We ran r²SCAN on Hf3N2O3 (#63) and found that its distance to the next valence band is 0.11 eV.
When N7NaP4 (#15) is calculated with r²SCAN, the distance to the next valence band is 0.15 eV.
When As2Au3K3 (#166) is calculated with r2SCAN+rVV10, the distance to the next valence band is 0.00 eV.
We ran r²SCAN on Ca6PtO8 (Fm-3m) and found that its distance to the next valence band is 0.00 eV.
We ran r²SCAN on F4H2RbTl (#97) and found that its distance to the next valence band is 1.89 eV.
We ran r²SCAN on ClO5PRb6 (#216) and found that its distance to the next valence band is 0.00 eV.
We ran r²SCAN on CuRhGeS4 (Imma) and found that its distance to the next valence band is 0.02 eV.
When Cs3I6KRb2 (#12) is calculated with r2SCAN+rVV10, the distance to the next valence band is 0.00 eV.
When Y2TeO6 (P212121) is calculated with r²SCAN, the distance to the next valence band is 0.00 eV.
We ran r2SCAN+rVV10 on PSe (#14) and found that its distance to the next valence band is 0.00 eV.
We ran r2SCAN+rVV10 on spinel CdSe4Y2 and found that its distance to the next valence band is 0.00 eV.
We ran r2SCAN+rVV10 on Fr2CaCl4 (I4/mmm) and found that its distance to the next valence band is 0.00 eV.
When MnO4Rb (#62) is calculated with r²SCAN, the distance to the next valence band is 0.00 eV.
We ran r²SCAN on Al2K2O7Sb2 (#164) and found that its distance to the next valence band is 0.26 eV.
We ran r²SCAN on BiC2FrO6 (#15) and found that its distance to the next valence band is 0.00 eV.
When Se3Tl2Zr (#11) is calculated with r2SCAN+rVV10, the distance to the next valence band is 0.60 eV.
When C17H18O4 (#9) is calculated with r2SCAN+rVV10, the distance to the next valence band is 0.00 eV.
When C3H7Br2NO2Pb (P21/c) is calculated with r2SCAN+rVV10, the distance to the next valence band is 0.00 eV.
When Hg3Rb2Se4 (#72) is calculated with r2SCAN+rVV10, the distance to the next valence band is 0.00 eV.
When AuCs4FS (#107) is calculated with r2SCAN+rVV10, the distance to the next valence band is 0.00 eV.
We ran r²SCAN on SmOF (Pnma) and found that its distance to the next valence band is 0.07 eV.
When PdC8O2N2H10I2 (#2) is calculated with r2SCAN+rVV10, the distance to the next valence band is 0.23 eV.
When LaC2IO6 (C2/c) is calculated with r²SCAN, the distance to the next valence band is 0.00 eV.
When orthorhombic Sb2Se3 (#62) is calculated with r2SCAN+rVV10, the distance to the next valence band is 0.00 eV.